Calculated properties

At the r2SCAN+rVV10 level, a single Cl atom adsorbed on clean GaN(10$\bar{1}$0) shows a distance to the nearest Ga atom (at its lowest site) of 2.16 Å, a height above the clean surface's outermost atom (at its lowest site) of 2.18 Å, a Bader charge (at its lowest site) of -0.62 e and a magnitude of its Hirshfeld spin moment (at its lowest site) of 0.03 μB.